V5WMn4 (space group P4/mmm) / r2SCAN meta-GGA / Drude plasma frequency: 3.27 eV / vF,rms: 3.42 ×10⁵ m/s / resistivity–mean free path product (ρλ): 19.1 ×10⁻¹⁶ Ω m² / minimum plasma energy ħω_p: 0.91 eV / largest principal value of ωp: 3.96 eV / ρ0λ along the best axis: 13.2 ×10⁻¹⁶ Ω m²